DFT results

Q: What does r2SCAN+rVV10 give for the (22-1) surface of K2TlP7 [Cc]?
A: The E_surf is 0.3 J m⁻².

Q: What does DFT-r2SCAN give for the (100) surface of Mg30CdZnO32 [P4/mmm]?
A: The E_surf is 1.0 J m⁻².

Q: What does DFT-r2SCAN give for a (171) slab of Mg₅Hf₇Zr₂N₁₄ (magnesium hafnium zirconium nitride) [C2/m]?
A: The E_surf is 1.4 J m⁻².

Task: estimate the r2SCAN+rVV10 result for a (111̄) slab of NaCdBS₃ [Cc].
Answer: E_surf 0.6 J m⁻²

Task: estimate the DFT-r2SCAN result for a (112̄0) slab of CaY₄ReIr₂AlH₂₄ [P3m1].
Answer: E_surf 0.7 J m⁻²

Task: estimate the DFT-r2SCAN result for a (110) slab of LaSiP₃ [Pna2₁].
Answer: E_surf 0.6 J m⁻²

Task: estimate the DFT-r2SCAN result for the (10-14) surface of Sn3Ta4O13 [R3m].
Answer: E_surf 1.0 J m⁻²

Q: What does r2SCAN+rVV10 give for a (101) slab of Zn₃Sn₂P₄Te [I4̄m2] (remark: may be polar)?
A: The E_surf is 0.9 J m⁻².

Task: estimate the DFT-r2SCAN result for the (010) surface of Cu2SiTe3 [Pnnm].
Answer: E_surf 0.2 J m⁻²

Q: What does r2SCAN+rVV10 give for a (100) slab of ordered Hg₀.₂₅Zn₀.₇₅Se [Pmn2₁]?
A: The E_surf is 0.4 J m⁻².

Task: estimate the DFT-r2SCAN result for the (110) surface of ZrSn2O6 [Cmmm].
Answer: E_surf 1.5 J m⁻²

Q: What does DFT-r2SCAN give for the (10-12) surface of YTiTaO6 [P3]?
A: The E_surf is 1.2 J m⁻².

Task: estimate the DFT-r2SCAN result for a (101) slab of PdCu₃Be₄ intermetallic [I4/mmm].
Answer: E_surf 2.1 J m⁻²

Q: What does r2SCAN+rVV10 give for a (101̄7) slab of ordered Sb₂Te₀.₅Se₂.₅ [R3m]?
A: The E_surf is 0.4 J m⁻².

Task: estimate the DFT-r2SCAN result for a (110) slab of Cs₂NaIrF₆ (cesium sodium iridium fluoride) [Fm3̄m].
Answer: E_surf 0.5 J m⁻²

Task: estimate the r2SCAN+rVV10 result for a (010) slab of GaOCl (gallium oxychloride) [Pca2₁].
Answer: E_surf 0.1 J m⁻²

Q: What does r2SCAN+rVV10 give for a (112̄8) slab of WSeS (tungsten sulfoselenide) [P6̄m2]?
A: The E_surf is 1.5 J m⁻².

Task: estimate the DFT-r2SCAN result for a (101) slab of FeCoNi₂ intermetallic [P4/mmm].
Answer: E_surf 2.4 J m⁻²

Q: What does DFT-r2SCAN give for a (113) slab of Zr₆S (zirconium sulfide) [F222]?
A: The E_surf is 1.6 J m⁻².

Task: estimate the DFT-PBEsol result for a (0001) slab of Nb₂SnB (niobium tin boride) [P6₃/mmc].
Answer: E_surf 2.0 J m⁻²

Q: What does DFT-r2SCAN give for a (311) slab of CuS (cupric sulfide) [F4̄3m]?
A: The E_surf is 0.6 J m⁻².

Task: estimate the DFT-r2SCAN result for a (101̄1) slab of Na₂Li₂Zn₁₅ intermetallic [R3̄m].
Answer: E_surf 0.8 J m⁻²

Task: estimate the DFT-r2SCAN result for a (111) slab of HfSnO₄ (hafnium tin oxide) [P2₁/c].
Answer: E_surf 1.6 J m⁻²

Q: What does DFT-r2SCAN give for a (001) slab of ZrNb₇ intermetallic [P4/mmm]?
A: The E_surf is 1.8 J m⁻².

Task: estimate the r2SCAN+U result for a (011) slab of NiNb₂O₆ (nickel niobate) [Pbcn] (remark: perhaps lowered by a distortion).
Answer: E_surf 1.1 J m⁻²

Task: estimate the DFT-r2SCAN result for a (100) slab of RbBa₃O₂ (rubidium barium oxide) [Cmcm].
Answer: E_surf 0.1 J m⁻²

Q: What does r2SCAN+rVV10 give for the (310) surface of Nd2O2(SO4) [C2/c]?
A: The E_surf is 0.9 J m⁻².

Task: estimate the DFT-r2SCAN result for a (201) slab of La₂O (lanthanum oxide) [P4/mmm].
Answer: E_surf 0.9 J m⁻²

Task: estimate the DFT-r2SCAN result for a (113) slab of NbVZn₄Ga₂ intermetallic [P4/mmm].
Answer: E_surf 1.7 J m⁻²

Task: estimate the DFT-r2SCAN result for a (101̄0) slab of BeO (beryllia) [P6₃mc].
Answer: E_surf 1.9 J m⁻²

Task: estimate the DFT-r2SCAN result for a (121) slab of ZrWCo intermetallic [Imma].
Answer: E_surf 2.6 J m⁻²

Task: estimate the DFT-r2SCAN result for a (112̄0) slab of CoGa₄N₅ (cobalt gallium nitride) [P3m1].
Answer: E_surf 1.8 J m⁻²